Simulation summary

We ran r²SCAN on Br bound to the Al vacancy in CuAl<sub>2</sub> in No. 140 (Br coordination: 6 Al + 4 Cu) and found that its closest Br-Al contact is 2.56 Å, its closest Br-Cu contact is 2.73 Å and its distance from Br to the nearest ideal Al lattice site (vacant) is 1.06 Å.